Computed values

At the HSE level, extra O atom at an interstitial site near the amorphous Al2O3/amorphous InGaZnO4 interface (0.8 Å into the amorphous InGaZnO4 from interface 1, bonded to 1 O at charge +2, bonded to 1 Al + 1 Ga + 1 Zn at charge -2) (remark: one site in one model) shows a net magnetic moment (spin only) in charge state 0 of 0.00 Bohr magnetons, a nearest-neighbour distance of the O atom (O–O), q = 0 of 1.432 Å and a partial charge of the oxygen atom from intrinsic atomic orbitals, charge state 0 of -0.46 e.